trigonal ordered Hf0.25Zr0.75Se2 in No. 164, ultrathin sheet, number of layers: 2
functional: PBE+D3(BJ)
average nearest-neighbor distance: 2.679 Å
geometric thickness (center to center of the outermost atoms): 9.240 Å
average interlayer distance d: 6.058 Å